First-principles data

[mBEEF] Li2SnF6 (space group P-31m) (remark: doubtful: it includes the strain energy of another functional's geometry): energy of formation = -2.98 eV/atom
[GGA-PBEsol] AuInGe (space group F-43m): energy of formation = 0.09 eV/atom
[optB88-vdW] L12 TiIr3 (space group Pm-3m): energy of formation = -0.75 eV/atom
[PBEsol+D3(BJ)] ordered AgBr1.5Cl0.5 (space group Pm) (remark: doubtful: it includes the strain energy of another functional's geometry): energy of formation = -0.40 eV/atom
[GGA-PBEsol] TaGaAl2 (space group I4/mmm): energy of formation = -0.32 eV/atom
[SCAN] BaRaPb2F8 (space group P4/mmm) (remark: doubtful: it includes the strain energy of another functional's geometry): energy of formation = -3.35 eV/atom
[AM05] CoNiVSi3 (space group I2_12_12_1): energy of formation = -0.53 eV/atom
[HSE] Cr2SiMoC4 (space group P3m1) (remark: doubtful): energy of formation = 0.44 eV/atom